First-principles data

At the PBE+D3(BJ) level, a nanosheet of Sn$_{3}$Se$_{2}$S$_{4}$ (No. 2) (2 layers) shows a mean NN distance of 2.609 Å, a vertical distance between the top and bottom atoms of 9.166 Å and an average spacing between adjacent layers of 5.906 Å.